Computed values

## Mg4Ti3N4 in P-3m1
DFT-r2SCAN results
atomic volume: 12.7 Å³ per atom